[DD-r2SCAN] monoclinic hafnia (space group P21/c), Ti_Hf–N_i complex, net spin 1 μB at charge +2 and 0 μB at charge +1 (remark: a lower electronic state was found; such values missed their lab check): vertical photoluminescence energy for electron capture at charge +2 = 1.83 eV, vertical absorption energy for exciting an electron from the defect at charge +1 to the conduction band = 6.10 eV
[HSE06] C (space group Fd-3m), vanadium (V, which isn't a vacancy) on C's site, net spin 1 μB at charge 0 and 2 μB at charge -1 (remark: such energies were too low in their lab check): vertical photoluminescence energy for electron capture at charge 0 = 2.24 eV, vertical absorption energy for exciting an electron from the defect at charge -1 to the conduction band = 2.34 eV, classical (Franck-Condon) emission energy for radiative hole capture at charge -1 = 2.95 eV, vertical absorption energy for exciting a valence band electron to the defect at charge 0 = 3.05 eV
[HISS] beta-gallium(III) oxide, Zr_Ga–V_O complex, on the Ga site with 6 O neighbours at a mean 2.00 Å and the O site with 4 Ga neighbours at a mean 2.01 Å, net spin 1 μB at charge +2 and 0 μB at charge +1, in a metastable form at charge +2 and +1 (remark: one charge is never the lowest (negative U); the pair isn't bound at some charges; the host also self-traps holes; such values missed their lab check): classical (Franck-Condon) emission energy for radiative hole capture at charge +1 = 1.68 eV, vertical absorption energy for exciting a valence band electron to the defect at charge +2 = 4.37 eV
[HSE06] HZO (HfZrO4) (space group Pc), Zn_Hf, net spin 1 μB at charge -1 and 0 μB at charge -2 (remark: one charge is never the lowest (negative U); such energies were too low in their lab check): vertical photoluminescence energy for electron capture at charge -1 = 3.20 eV
[HISS] wurtzite GaN (space group P63mc), F on N's site next to Mn on Ga's site, net spin 4 μB at charge +2 and 5 μB at charge +1 (remark: such values missed their lab check): vertical photoluminescence energy for electron capture at charge +2 = 2.40 eV, vertical absorption energy for exciting an electron from the defect at charge +1 to the conduction band = 4.02 eV, vertical absorption energy for exciting a valence band electron to the defect at charge +2 = 1.66 eV
[HSE06] cubic indium(III) oxide, H_i–O_i complex, net spin 1 μB at charge 0 and 0 μB at charge -1 (remark: one charge is never the lowest (negative U); the host also self-traps holes; such energies were too low in their lab check): classical (Franck-Condon) emission energy for radiative hole capture at charge -1 = 0.49 eV
[HISS] zinc-blende GaAs (space group F-43m), Bi on Ga's site, net spin 1 μB at charge +1 and 0 μB at charge 0 (remark: such values missed their lab check): vertical photoluminescence energy for electron capture at charge +1 = 0.63 eV, vertical absorption energy for exciting an electron from the defect at charge 0 to the conduction band = 0.86 eV, classical (Franck-Condon) emission energy for radiative hole capture at charge 0 = 0.86 eV, vertical absorption energy for exciting a valence band electron to the defect at charge +1 = 1.09 eV
[DD-r2SCAN] diamond-cubic Ge (space group Fd-3m), Ga on Ge's site next to In on Ge's site, net spin 1 μB at charge -1 and 0 μB at charge -2 (remark: the pair isn't bound at some charges; such values missed their lab check): vertical photoluminescence energy for electron capture at charge -1 = 0.18 eV, vertical absorption energy for exciting a valence band electron to the defect at charge -1 = 0.52 eV
[r²SCAN] 4H-silicon carbide, Be_Si–Mg_Si complex, on the hexagonal site of Si and the hexagonal site of Si, net spin 1 μB at charge -1 and 0 μB at charge -2, in a metastable form at charge -2 (remark: the spin is unsure; such energies were too low in their lab check): vertical photoluminescence energy for electron capture at charge -1 = 1.47 eV, vertical absorption energy for exciting an electron from the defect at charge -2 to the conduction band = 1.97 eV, classical (Franck-Condon) emission energy for radiative hole capture at charge -2 = 0.64 eV, vertical absorption energy for exciting a valence band electron to the defect at charge -1 = 1.14 eV
[r²SCAN] rutile titania (space group P42/mnm), Cu_Ti, net spin 2 μB at charge -1 and 1 μB at charge -2 (remark: depends on the cell's size; such energies were too low in their lab check): vertical photoluminescence energy for electron capture at charge -1 = 0.92 eV, vertical absorption energy for exciting an electron from the defect at charge -2 to the conduction band = 2.18 eV
[r²SCAN] cubic Y2O3 (space group Ia-3), Mn on Y's site, on the Y site with 6 O neighbours at a mean 2.28 Å, net spin 4 μB at charge 0 and 5 μB at charge -1 (remark: the host also self-traps holes; such energies were too low in their lab check): classical (Franck-Condon) emission energy for radiative hole capture at charge -1 = 0.90 eV, vertical absorption energy for exciting a valence band electron to the defect at charge 0 = 3.97 eV
[HSE06] alpha-Al2O3 (space group R-3c), As on O's site, net spin 0 μB at charge +1 and 1 μB at charge 0 (remark: a lower electronic state was found; such energies were too low in their lab check): vertical photoluminescence energy for electron capture at charge +1 = 1.75 eV, vertical absorption energy for exciting an electron from the defect at charge 0 to the conduction band = 5.92 eV, classical (Franck-Condon) emission energy for radiative hole capture at charge 0 = 2.19 eV, vertical absorption energy for exciting a valence band electron to the defect at charge +1 = 6.36 eV
[DD-r2SCAN] diamond cubic silicon (space group Fd-3m), Au_Si–C_i complex, net spin 1 μB at charge 0 and 0 μB at charge -1 (remark: the spin is unsure; the same atoms are lower as another defect; may be a broken-symmetry spin state; such values missed their lab check): vertical photoluminescence energy for electron capture at charge 0 = 0.51 eV, vertical absorption energy for exciting an electron from the defect at charge -1 to the conduction band = 0.67 eV, classical (Franck-Condon) emission energy for radiative hole capture at charge -1 = 0.47 eV, vertical absorption energy for exciting a valence band electron to the defect at charge 0 = 0.64 eV
[HISS] MgO (space group Fm-3m), Ag on Mg's site, net spin 1 μB at charge +2 and 2 μB at charge +1 (remark: such values missed their lab check): vertical photoluminescence energy for electron capture at charge +2 = 5.72 eV, vertical absorption energy for exciting a valence band electron to the defect at charge +2 = 2.09 eV
[r²SCAN] quartz-type germania, N_O, net spin 1 μB at charge +2 and 2 μB at charge +1, in a metastable form at charge +1 (remark: it has rearranged away from the named sites; the same atoms are lower as another defect; a lower electronic state was found; such energies were too low in their lab check): vertical photoluminescence energy for electron capture at charge +2 = 0.75 eV, vertical absorption energy for exciting an electron from the defect at charge +1 to the conduction band = 4.09 eV, classical (Franck-Condon) emission energy for radiative hole capture at charge +1 = 0.13 eV, vertical absorption energy for exciting a valence band electron to the defect at charge +2 = 3.47 eV
[HISS] β-silicon nitride (space group P63/m), C_Si–C_Si complex, net spin 0 μB at charge 0 and 1 μB at charge -1, in a metastable form at charge -1 (remark: one charge is never the lowest (negative U); the pair isn't bound at some charges; such values missed their lab check): vertical photoluminescence energy for electron capture at charge 0 = 1.53 eV, vertical absorption energy for exciting an electron from the defect at charge -1 to the conduction band = 3.57 eV, classical (Franck-Condon) emission energy for radiative hole capture at charge -1 = 3.05 eV, vertical absorption energy for exciting a valence band electron to the defect at charge 0 = 5.09 eV
[r²SCAN] hafnon (hafnium orthosilicate), vanadium at the Hf position, net spin 2 μB at charge -1 and 3 μB at charge -2 (remark: such energies were too low in their lab check): vertical photoluminescence energy for electron capture at charge -1 = 0.34 eV, vertical absorption energy for exciting an electron from the defect at charge -2 to the conduction band = 2.65 eV, classical (Franck-Condon) emission energy for radiative hole capture at charge -2 = 3.34 eV, vertical absorption energy for exciting a valence band electron to the defect at charge -1 = 5.66 eV
[HISS] cubic gallium antimonide, Ni_Ga, net spin 2 μB at charge -1 and 1 μB at charge -2 (remark: such values missed their lab check): vertical photoluminescence energy for electron capture at charge -1 = 0.31 eV, vertical absorption energy for exciting an electron from the defect at charge -2 to the conduction band = 0.56 eV, classical (Franck-Condon) emission energy for radiative hole capture at charge -2 = 0.52 eV, vertical absorption energy for exciting a valence band electron to the defect at charge -1 = 0.77 eV
[r²SCAN] rutile stannic oxide (space group P42/mnm), V_Sn, net spin 1 μB at charge -1 and 2 μB at charge -2, in a metastable form at charge -1 (remark: may be a broken-symmetry spin state; one charge is never the lowest (negative U); such energies were too low in their lab check): vertical photoluminescence energy for electron capture at charge -1 = 0.44 eV, vertical absorption energy for exciting an electron from the defect at charge -2 to the conduction band = 1.36 eV, classical (Franck-Condon) emission energy for radiative hole capture at charge -2 = 0.42 eV, vertical absorption energy for exciting a valence band electron to the defect at charge -1 = 1.34 eV
[DD-r2SCAN] monoclinic zirconium dioxide, C_O, on the O site with 3 Zr neighbours at a mean 2.09 Å, net spin 0 μB at charge +6 and 1 μB at charge +5 (remark: it has rearranged away from the named sites; one charge is never the lowest (negative U); an unsure charge correction; the host also self-traps holes; such values missed their lab check): classical (Franck-Condon) emission energy for radiative hole capture at charge +5 = 1.09 eV, vertical absorption energy for exciting a valence band electron to the defect at charge +6 = 4.90 eV
[r²SCAN] wurtzite aluminum nitride, Mn_Al, net spin 3 μB at charge +1 and 4 μB at charge 0 (remark: such energies were too low in their lab check): vertical photoluminescence energy for electron capture at charge +1 = 2.91 eV, vertical absorption energy for exciting an electron from the defect at charge 0 to the conduction band = 4.39 eV, classical (Franck-Condon) emission energy for radiative hole capture at charge 0 = 0.52 eV, vertical absorption energy for exciting a valence band electron to the defect at charge +1 = 2.00 eV
[HSE06] B4 zinc(II) oxide, Ag_Zn–V_Zn complex, net spin 0 μB at charge -1 and 1 μB at charge -2 (remark: such energies were too low in their lab check): vertical photoluminescence energy for electron capture at charge -1 = 0.66 eV, vertical absorption energy for exciting an electron from the defect at charge -2 to the conduction band = 1.93 eV, classical (Franck-Condon) emission energy for radiative hole capture at charge -2 = 0.61 eV, vertical absorption energy for exciting a valence band electron to the defect at charge -1 = 1.88 eV
[DD-r2SCAN] hexagonal lanthana, Bi_La, net spin 1 μB at charge +1 and 0 μB at charge 0 (remark: one charge is never the lowest (negative U); the host also self-traps holes; such values missed their lab check): classical (Franck-Condon) emission energy for radiative hole capture at charge 0 = 0.46 eV, vertical absorption energy for exciting a valence band electron to the defect at charge +1 = 2.29 eV
[HISS] cubic gallium(III) phosphide, Rh_Ga, net spin 2 μB at charge 0 and 3 μB at charge -1, in a metastable form at charge 0 (remark: such values missed their lab check): vertical photoluminescence energy for electron capture at charge 0 = 1.37 eV, vertical absorption energy for exciting an electron from the defect at charge -1 to the conduction band = 1.81 eV, classical (Franck-Condon) emission energy for radiative hole capture at charge -1 = 0.74 eV, vertical absorption energy for exciting a valence band electron to the defect at charge 0 = 1.17 eV